{"compound": "AlAs(110)", "system": "16.2 Å thick film", "method": "HSE06@PBE", "VBM depth below vacuum [eV]": 5.73, "expt.": "AlAs (F-43m): ionisation energy 6 eV"}
{"compound": "TlGaPAs(11-20)", "space_group": "P3m1, No. 156", "system": "6.1 Å thick film", "method": "DFT (LDA)", "VBM depth below vacuum [eV]": 5.29}